Computed values

- Hf2InN in P6_3/mmc, No. 194: HSE06 hybrid DFT ΔHf -1.08 eV per atom
- BaSe2S in P-42_1m, No. 113: r2SCAN meta-GGA volumetric mass density 4.82 g/cc, energy relative to competing phases 47 meV/atom, atomisation energy per atom 3.72 eV per atom
- Ca3MgO4 in Cmmm, interstitial O: the study of a defect (r2SCAN, against HSE06's band edges) mid-gap defect formation energy in the most favourable chemical-potential limit 1.60 eV, interstitial formation energy at mid-gap (elemental reference) 0.50 eV
- KPN2 in I-42d, No. 122: r2SCAN+rVV10 incompressibility 152 GPa
- Ga3SiCN3 in Pm, No. 6: r2SCAN meta-GGA cell volume per atom 11.0 Å³/atom
- chalcopyrite ZnSiP2 in I-42d, No. 122: HSE06 hybrid DFT magnetic moment per atom 0.00 μ_B/atom
- Ru2Pt3 (107) surface in I4/mmm, No. 139: r2SCAN meta-GGA work function φ 5.35 eV
- Hf3C2N in P-3m1, No. 164: r2SCAN meta-GGA cell volume per atom 12.2 Å³/atom
- LiCaSb in Pnma, No. 62: HSE06 hybrid DFT calculated bandgap energy 1.17 eV
- Mo5As4 in I4/m: r2SCAN meta-GGA ΔHf -0.32 eV per atom
- RbInMo6Se6 in P-6, No. 174: r2SCAN meta-GGA cell volume per atom 23.7 Å³/atom
- Y2O2Te in I4/mmm, (100) surface, atoms: as cut: band alignment in G0W0 (on r2SCAN's bands) IP (G0W0) 5.33 eV, depth of the G0W0 quasiparticle conduction band edge below the vacuum level 3.08 eV